Computed values

crystal; system; method; remark; result
a single W adatom on Ru(0001) with Ge in a quarter of its top layer; -; r2SCAN+rVV10; "this method missed its lab check on metal adatoms; the slab's magnetism may be an artefact; the added element's arrangement is assumed"; adsorption energy relative to the free atom (negative = bound) -6.009 eV
prereaction complex for gas-phase formation of Nb(NH₂)₃Cl₂ and HCl from Nb(NH₂)₂Cl₃ and NH₃ by protonolysis; total electron spin 0; ωB97X-D3(BJ); -; "relative entropy at 298 K and 1 bar (vs. separated reactants) -148.0 J/(mol K); sum of Hirshfeld charges on the atoms of the first reactant -0.21 e"
(0001) face of beta-Si₃N₄ carrying 6.0 NH₂ and 6.0 NH groups per square nanometer; etch step (*N)2(*NH)Si(CH3) + H2O(g) → (*N)2(*NH)Si(OH) + CH4(g) (H2O replacing CH3), 1.50 nm² surface cell; r2SCAN+rVV10; the saddle may be that of another motion; "ΔE_ZPE, adsorbed reactant to TS -0.10 eV; zero-point correction to the barrier measured from the separated reactants 0.00 eV"
amorphous In-Ga mixed oxide with a molar In-to-Ga ratio of 1:2; "Ga atom (bonded to 4 O; 3.49 Å from the defect) at interstitial H (charge -1; as a hydroxyl; nearest metals Ga at 2.5 Å, Ga at 2.6 Å, In at 2.6 Å, Ga at 2.8 Å and In at 2.8 Å)"; HSE06 on r2SCAN geometries; "such values missed their lab check; a learned potential made the glass; metals trap two of the electrons, and in HSE06 such forms are almost never as stable as charge +1; includes a lasting rearrangement of the glass"; C_Q(⁷¹Ga) 25.0 MHz
bare Pd(111); "surface Pd atom (bonded to 9 Pd, and to C of the adsorbate; 0.1 Å above the adsorbate-free surface's top heavy atom; one of 2 alike) beside intact adsorbed Mo(CO)6, coverage 0.95 per nm²"; PBEsol ΔSCF on r2SCAN+rVV10 geometries; "its lab check passed, but had no case like this; at best metastable, as a reacted form is lower"; "Pd 3d5/2 core-level binding energy relative to EF (calibrated against one experimental peak) 335.80 eV; Pd 3d5/2 binding energy shift relative to the substrate peak 0.72 eV"
individual Au adatom at the Ir(111) B-step with triangular microfacets; -; transition-state theory on RPBE with r2SCAN+rVV10's prefactor; "the same calculation in r2SCAN+rVV10 missed its lab check on barriers; only a scale, as the barrier is under 3 kT"; intralayer hop rate per path on the terrace, 400 °C 1.2e+11 s⁻¹
m-zirconium dioxide; germanium–silicon defect pair (GeZr–SiZr), charge +1, spin 1/2, about C1 symmetry, nucleus: O with 3 Zr at 2.03 to 2.21 Å, 2.79 Å from the atom with the most spin; r2SCAN on HSE06 geometries; -; "¹⁷O CQ -0.47 MHz; Voronoi atomic spin population ρ 0.032 electrons"
SnSSe (S-Sn-Se from the bottom) on PtSe₂ bilayer with the top layer displaced halfway from the AbC AcB toward the AbC BaC stacking; stacking written from the bottom layer up, anion sites capitalized, lattice mismatch fully accommodated by strain; optB86b-vdW; "not checked against measurements; rough, as the gap is nearly or fully closed; sensitive to the choice of valence shells"; "total energy relative to the AbC AcB stacking 12.94 meV per unit cell; perpendicular distance between facing atomic planes of neighbouring layers 3.032 Å"